DFT results

C vacancy near the interface of SiO2 on 4H-SiC(11-20), distance to interface 2: 3.8 Å, within 4H-SiC, site coordination: 4 Si / r²SCAN (remark: one site in one model; shallow levels aren't counted; includes a wider rearrangement of the stack; the carrier is trapped on other atoms nearby) / most stable defect charge state at the valence-band edge of 4H-SiC 2 e / lowest-formation-energy charge state at the 4H-SiC conduction band minimum -2 e